Formula  Space group  System  Functional  Remark  Result
the reaction CH2CNCH* → CH2CNC* + H* on Ir(111)  -  -  harmonic transition-state theory on r2SCAN+rVV10//rev-vdW-DF2  the same calculation in rev-vdW-DF2 missed its lab check on barriers  log10 of the forward rate constant in s⁻¹ (200 °C) 9.2; log10 of the forward rate constant in s⁻¹ (300 °C) 9.9; log10 of the forward rate constant in s⁻¹ (400 °C) 10.3; log10 of the backward rate constant in s⁻¹ (300 °C, per site at unit coverages) 8.5
gallium zinc oxide (amorphous, 5 Ga per 1 Zn)  -  Ga atom (neighbours O at 1.85, 1.87, 1.93 and 1.96 Å; nearest metal Ga at 2.85 Å; 2.28 Å from the defect) at an O vacancy holding one H (charge 0; as H on metal; the missing O was bonded to 3 Ga; nearest metals Ga at 1.7 Å, Ga at 2.2 Å, Ga at 2.3 Å, Zn at 3.2 Å and Ga at 3.5 Å)  LAK on r2SCAN geometries  a learned potential made the glass; this form is never the stable one in HSE06  net s spin on the atom (in its PAW sphere) 0.014 electrons; net p spin on the atom (in its PAW sphere) 0.021 electrons; net d spin on the atom (in its PAW sphere) 0.012 electrons
SiF₄ on bare θ-TaN(0001) with an Ta outermost layer  -  intact molecule, surface coverage 1.12 nm^-2  vdW-DF2  the surface is metastable, as it has a lower form; at best metastable, as a reacted form is lower in r2SCAN+rVV10  shortest bond from adsorbate F to surface Ta 2.25 Å
amorphous In-Ga-Zn oxide (In:Ga:Zn = 1:2:1)  -  O atom (of a hydroxyl; neighbours Ga at 1.92 Å (which has 4 O), Ga at 1.99 Å (5 O); H at 0.981 Å; 0.98 Å from the defect) at interstitial H (charge +1; as a hydroxyl; nearest metals Ga at 2.4 Å, Ga at 2.4 Å, Ga at 2.7 Å, Ga at 2.8 Å and Ga at 3.2 Å)  LAK on r2SCAN geometries  such values missed their lab check; a learned potential made the glass; includes a lasting rearrangement of the glass; the sign means little, as η is near 1  quadrupole coupling C_Q of ¹⁷O -6.01 MHz; field-gradient asymmetry η 0.99
threefold-coordinated (sp²) amorphous BN  -  reaction B-N + HF → B-F + H-N of one molecule with one B-N bond, single typical site: bond length 1.44 Å, B under attack with 3 N neighbors, departing N with 3 B neighbors and angles to the bond of 104° and 120°  r2SCAN on r2SCAN+rVV10 geometries  the same calculation in r2SCAN+rVV10 missed its lab check on reaction energies; the glass is a bond-switching model; the molecule falls apart with no barrier  reaction energy (from the free gas and the empty glass, negative if favourable) -0.67 eV
ZrSiO₄  No. 141  vacancy on the oxygen sublattice, charge -1, spin 1/2, about Cs symmetry, nucleus: Zr with 7 O at 2.21 to 2.37 Å, with the most spin  DD-PBE0 on HSE06 geometries  hardly checked against measurements for such a metal; the orbital term is left out, and may be large; the isotropic part lacks core polarization  axial ⁹¹Zr hyperfine coupling b (A∥ = a + 2b) 23.7 MHz
amorphous In-Ga-Zn-O (In:Ga:Zn = 4:2:3)  -  Zn atom (bonded to 4 O; 2.90 Å from the defect) at interstitial H (charge +1; as a hydroxyl; nearest metals Zn at 2.3 Å, Zn at 2.4 Å, Zn at 2.8 Å, In at 2.9 Å and Zn at 2.9 Å)  LAK on r2SCAN geometries  such values missed their lab check; a learned potential made the glass  quadrupole coupling C_Q of ⁶⁷Zn -11.1 MHz
Br-substituted AlN(0001) (9.0 NH₂ replaced per nm², top Al initially 75% NH₂-capped and 25% NH₃-capped)  -  1.00 nm^2 surface supercell  r2SCAN+rVV10  a rebuilt layer, which a real surface needn't reach; the polar slab has an unscreened field  shift of the vacuum level from the unmodified surface (against the potential deep in the slab) 2.53 eV
O in place of one Cu atom 1.8 Å below the Cu(100) surface  -  O relaxes off the site  rev-vdW-DF2  metastable, as the impurity lies over 1 eV lower away from the site  height of O above the clean surface's top atoms -2.67 Å; displacement of O from the lattice site 0.91 Å; distance from O to the nearest Cu 2.02 Å; Bader charge of O -0.97 e; largest displacement of a host atom 0.23 Å
bare molybdenum(110)  -  octylphosphonic acid adsorbed, 1.54 nm² supercell, gas pressure 10 Pa  transition-state theory on optB88-vdW//r2SCAN+rVV10  not checked against measurements; crowded by its periodic images  log10 of the equilibrium fractional coverage by the intact molecule, ignoring reactions (250 °C) 0.0
Si-terminated NbSi₂(101̄2) with one Nb atom 0.7 Å below the surface replaced by N  -  N shifts off the site during geometry optimization  r2SCAN+rVV10 on rescaled rev-vdW-DF2 geometries  the same calculation in rev-vdW-DF2 missed its lab check on pure metals; metastable, as a structure with a displaced host atom lies lower  substitution energy (N taken from gaseous NH3 minus 3/2 H2, Nb returned to solid Nb) 3.37 eV; segregation energy (from the like site 4.1 Å deep, negative if this site is favored) -2.02 eV
adsorbed layer of CH₃ on Si-terminated Mo₅Si₃(110)  -  cell cross-section 1.01 nm^2  optB88-vdW//rev-vdW-DF2  not checked against measurements  mean adsorption energy per adsorbate (negative if bound) (10.9 per nm²) -1.76 eV
baddeleyite-type HfO₂  -  complex of a vacancy on the oxygen sublattice and a tin atom occupying a hafnium lattice site, charge -1, spin 1/2, on the O site with 3 Hf at a mean 2.08 Å, about C1 symmetry, nucleus: O with 3 Hf at 2.07 to 2.15 Å, 2.89 Å from the atom with the most spin  r2SCAN on HSE06 geometries  -  quadrupole coupling eQVzz/h of ¹⁷O 0.73 MHz; net spin on the atom (in its Voronoi cell) 0.034 electrons
OH-containing amorphous SiO₂ (OH/Si molar ratio 1/6, cell composition Si₃₆O₇₅H₆)  -  one He atom, diffusion bottleneck of a single cell, in an Si7O7 ring, centered 2.19 Å from the closest atom of the guest-free glass, closest contact d(He–O) = 2.42 Å  PBE0-D3(BJ) on r2SCAN+rVV10 geometries  not checked against measurements; the glass is a bond-switching model  barrier to permeation (highest point of the easiest path through the glass, relative to the free gas) 0.16 eV; barrier to diffusion (highest point of the easiest path through the glass, relative to the lowest site) 0.22 eV
W(CO)6 adsorbed on bare NiAl(110)  -  coverage 1.08 per nm², reacted: split into WC5O5 (on Al and Ni) and CO (on Ni), 1 W-C bond opened  vdW-DF2  the same calculation in r2SCAN+rVV10 missed its lab check; other products may be lower  reactive adsorption energy from the gas (negative if exothermic) -0.48 eV
reaction TiCpCl2* + AlH3Cl* → TiHCpCl2* + AlH2Cl* on Al-terminated Al3Ti(110)  -  -  harmonic transition-state theory on optB88-vdW//rev-vdW-DF2  the same calculation in rev-vdW-DF2 missed its lab check on barriers; only an estimate, as no saddle converged  log10 of the forward rate constant in s⁻¹ (200 °C, per site at unit coverages) 9.8; log10 of the forward rate constant in s⁻¹ (300 °C, per site at unit coverages) 10.4; log10 of the forward rate constant in s⁻¹ (400 °C, per site at unit coverages) 10.8; log10 of the backward rate constant in s⁻¹ (300 °C, per site at unit coverages) 8.7
Re₂Al  No. 139  Re-rich by 0.2 at.%  RPBE + transition-state theory with r2SCAN vibrations  the same calculation in r2SCAN missed its lab check on diffusion in compounds; the path's top is no true saddle, so the barrier is a little low; a lower path may exist  Arrhenius activation energy at 300 °C of the net-transport (not tracer) diffusivity of whole formula units (along c) 6.37 eV; log10 of the net-transport (not tracer) diffusivity of whole formula units in cm²/s at 100 °C (along c) -84.0; log10 of the net-transport (not tracer) diffusivity of whole formula units in cm²/s at 300 °C (along c) -54.0; log10 of the net-transport (not tracer) diffusivity of whole formula units in cm²/s at 400 °C (along c) -45.7
180° domain boundary on (213̄0) in wurtzite Al₀.₈₃₃Ga₀.₁₆₇N  -  IDB*, kink density 1 per 2.5 cells, wall displacement via kink migration, single random-alloy realization, 216 sites  LDA on r2SCAN+rVV10 geometries  not checked against measurements  wall energy 323 mJ/m²
the aqueous equilibrium [Ni(H3SiO4)(H2O)5]⁺ + H3SiO4⁻ ⇌ [Ni(H3SiO4)2(H2O)4] + H2O  -  ligand, in any protonation state: silicate  r2SCAN-D4/SMD//B3LYP-D4 with no outer waters  the same calculation in ωB97M-V/SMD missed its lab check; the method's mean absolute error on like measurements is 8.8 log units  log10 of the binding constant at 25 °C 8.2
Si₂₇C₁₈O₄₅H₅₄ supercell representing low-k OSG (SiCOH) with 2 terminal methyls per 3 Si  -  one triplet O2 molecule, one amorphous cell, at the diffusion path's bottleneck, nearest atom 1.84 Å from its center in the gas-free matrix, minimum penetrant–matrix distance O–H 2.23 Å  r2SCAN+rVV10  the glass is a bond-switching model; the search can miss sites where the gas takes an electron or reacts  length of the hop over the barrier 8.4 Å; largest net move of an atom of the glass in the hop over the barrier 0.4 Å; barrier of that single hop from its shallower side (at coarser settings) 0.52 eV; barrier of that single hop from its deeper side (at coarser settings) 0.57 eV
bare Cu2O(111)  -  ordered monolayer of the thiol C12H26S (R-SH → RS* + H*, R = dodecyl, H* on a surface anion), 3.23 molecules per nm², 1 per cell  rev-vdW-DF2  not checked against measurements; a non-stoichiometric surface may be more stable; includes a rearrangement of the surface  reaction energy per molecule (from the uncoated surface and the gas, negative if favourable) -2.58 eV; reaction energy per area (from the uncoated surface and the gas, negative if favourable) -8.3 eV/nm²
Ca₇Ni₄Sn₁₃  No. 83  r2SCAN lattice parameters and atomic positions  LAK + Boltzmann transport with a constant mean free path  not checked against measurements  transverse orbital magnetoresistance Δρ/ρ (averaged over three axes, with field times mean free path at 100 T nm) 4.0 %; transverse orbital magnetoresistance Δρ/ρ (averaged over three axes, with field times mean free path at 1000 T nm) 88 %; longitudinal orbital magnetoresistance Δρ/ρ (averaged over three axes, with field times mean free path at 100 T nm) 1.9 %; longitudinal orbital magnetoresistance Δρ/ρ (averaged over three axes, with field times mean free path at 1000 T nm) 22 %
acac* + CH₃CH₂OH* → Hacac* + CH₃CH₂O* on Rh(111)  -  Hacac: acetylacetone (enol), acac: acetylacetonate  harmonic transition-state theory on optB88-vdW//rev-vdW-DF2  the same calculation in rev-vdW-DF2 missed its lab check on barriers; a lower minimum lies just before the saddle  log10 of the forward rate constant in s⁻¹ (200 °C, per site at unit coverages) 11.5; log10 of the forward rate constant in s⁻¹ (300 °C, per site at unit coverages) 11.5; log10 of the forward rate constant in s⁻¹ (400 °C, per site at unit coverages) 11.5
BaZn2Sn2  P4/nmm  r2SCAN structure  PBEsol + Boltzmann transport with a constant mean free path  the same calculation in r2SCAN missed its lab check; may not be converged; so anisotropic that a polycrystal's value can lie far from the mean  ordinary weak-field Hall coefficient at 295 K (negative if electron-like) (field along a) 9.54 ×10⁻¹⁰ m³/C; ordinary weak-field Hall coefficient at 295 K (negative if electron-like) (field along c) 2.65 ×10⁻¹⁰ m³/C; ordinary weak-field Hall coefficient at 295 K (negative if electron-like) (averaged over directions) 7.24 ×10⁻¹⁰ m³/C